crystal	symmetry	case	method	mean outward displacement of first-shell atoms from the defect site [Å]	greatest distance moved by any host atom [Å]
Ir7In	Fm-3m	neutral In vacancy, 32-atom cell	r2SCAN	-0.088	0.088
SnGe5	P3m1	neutral Sn-on-Ge antisite (site 5 of 10), 48-atom cell	r2SCAN	0.112	0.139
V5Al2C3	R-3m, no. 166	Va_V⁰ center (site 3 of 3), calculated in a cell of 40 atoms	r2SCAN	-0.011	0.067
La3Pt7Ag2	C2/m, no. 12	v_Ag⁰ center, calculated in a cell of 36 atoms	r2SCAN	-0.116	0.720
Sr2Zn3Ga4Ge	P-4m2, no. 115	Ge_Zn⁰ center (5-fold site), calculated in a cell of 30 atoms	r2SCAN	0.060	0.075
LaF2I	R-3m	neutral La vacancy, 32-atom cell	r2SCAN+D3(BJ)	0.292	1.853
Ba2Ag4BiAs3	P-4m2, no. 115	Bi_As⁰ center (5-fold site), calculated in a cell of 30 atoms	r2SCAN	0.202	0.243
WMo3STe7	Cm, no. 8	v_Te⁰ center (site 1 of 7), calculated in a cell of 24 atoms	r2SCAN+rVV10	-0.089	0.158